{"formula": "Ta2WMo", "sg": "P4mm", "xc": "r²SCAN", "formation energy per atom [eV atom⁻¹]": -0.11}
{"formula": "CuAgHPS4", "sg": "P1", "xc": "PET-OMat-S (machine-learned potential)", "formation energy per atom [eV atom⁻¹]": -0.21}
{"formula": "BaCa2Mg2Sn2", "sg": "R-3m", "xc": "mBEEF", "remark": "doubtful: it includes the strain energy of another functional's geometry", "formation energy per atom [eV atom⁻¹]": -0.47}
{"formula": "Lu3Sb3TeO12", "sg": "P1", "xc": "SOGGA11", "remark": "doubtful: it includes the strain energy of another functional's geometry", "formation energy per atom [eV atom⁻¹]": -1.67}